DFT results

Q: What does optB88-vdW give for the (110) surface of cubic K3Sb (Fm-3m) (11.6 Å film)?
A: The valence band maximum below the vacuum level is 1.99 eV.
Experiment gives K3Sb (phase not stated) an ionisation energy of 2.6 eV (film, photoelectric threshold energy, photoemission threshold).

Task: estimate the rev-vdW-DF2 result for boron arsenide (BAs) (P63/mmc, hexagonal).
Answer: formation enthalpy 0.42 eV/atom

Task: estimate the DFT (PBEsol) result for ThCr2Si2-type BaRh2As2 (I4/mmm, tetragonal).
Answer: volume per atom 20.7 Å³/atom

Q: What does r2SCAN meta-GGA give for Fe_Pd (site 2 of 2) in Rb2Pd3Se4 (Fddd, orthorhombic) (1 in 12)?
A: The total spin moment per cell is 2 Bohr magnetons and the highest spin moment of any atom is 2.166 Bohr magnetons.

Task: estimate the DFT (PBEsol) result for a (101)-oriented Ta2Co surface (I4/mcm, tetragonal) (9.5 Å film).
Answer: electron work function 4.37 eV

Q: What does MACE-MPA-0 (machine-learned potential) give for Al_Sn in SnSi5C6 (Cm, monoclinic) (1 in 4)?
A: The energy of substitution is -2.34 eV.

Task: estimate the DFT-LDA result for Si substituting for Al (site 2 of 2) in TiNbRu4Al2 (P4/mmm) (1 in 8) (remark: doubtful).
Answer: density of states N(E) averaged over approximately EF ± 0.4 eV 0.370 states/eV per atom

Task: estimate the DFT (PBEsol) result for neutral Va_S (site 2 of 2) in ordered ScGa0.5Al0.5S3 (R3, rhombohedral) (30-atom cell).
Answer: mean radial displacement of the defect's first coordination shell (positive outward) -0.102 Å and maximum host-atom displacement 0.948 Å

Task: estimate the DFT (PBE) result for Ga2AlNAs2 (I-4m2, tetragonal).
Answer: volume per atom 19.1 Å³/atom

Task: estimate the PBEsol+D3 result for Sb_S (site 2 of 3) in Mg2Zn4S3Te3 (P3m1, trigonal) (1 in 9) (remark: doubtful: the moment doesn't fit the electron count, so bands are partly filled on this k-mesh).
Answer: total spin moment per cell 0.549 Bohr magnetons and highest spin moment of any atom 0.183 Bohr magnetons

Q: What does MACE-MPA-0 (machine-learned potential) give for Ti2Mo5 (Fmmm, orthorhombic)?
A: The formation enthalpy is -0.07 eV/atom.

Task: estimate the rev-vdW-DF2 result for neutral Va_Mo in 2H-molybdenum ditelluride (P63/mmc, hexagonal) (24-atom cell).
Answer: mean radial displacement of the defect's first coordination shell (positive outward) -0.070 Å and maximum host-atom displacement 0.083 Å

Q: What does DFT-LDA give for the (101) surface of CaCo2As2 (I4/mmm) (11.0 Å film) (remark: doubtful: it includes the strain energy of another functional's geometry)?
A: The surface energy σ is 1.32 J/m2.

Q: What does DFT (PBEsol) give for lithium sodium carbonate (NaLiCO3) (C2/m, monoclinic) (remark: doubtful)?
A: The c-axis lattice parameter is 5.915 Å.

Task: estimate the DFT-LDA result for a nanosheet of ordered W0.5Mo0.5Te2 (Cm, monoclinic) (2 layers) (remark: doubtful).
Answer: valence band maximum below the vacuum level 5.09 eV

Q: What does PBE+D4 give for the (10-10) surface plane of silver hydrogen fluoride (AgHF2) (R-3m, rhombohedral) (5.6 Å film)?
A: The valence band maximum below the vacuum level is 6.54 eV.